* Nb2CSTe (space group P3m1): TASK calculated E_gap 0.00 eV